bare Ru(0001) versus AlN(0001), with NH2 on three in four of the top Al atoms and NH3 on the rest, initial uptake of bis(ethylcyclopentadienyl)ruthenium after the inhibitor butanal (100 Pa; a layer with a one-molecule gap in each cell wherever it stays), precursor at 10 Pa by transition-state theory on rev-vdW-DF2//r²SCAN+rVV10 (no better than guessing on published processes) (remark: this method missed its lab check on sticking probabilities; first steps on ideal surfaces, not a film's selectivity; this approach missed its lab check on selectivity; uptake on AlN is rough; uptake on Ru(0001) may be too high) → log10 of the relative uptake rate on Ru(0001) versus AlN at 150 °C 36.9, log10 of the relative uptake rate on Ru(0001) versus AlN at 250 °C 30.3, log10 of the relative uptake rate on Ru(0001) versus AlN at 350 °C 25.3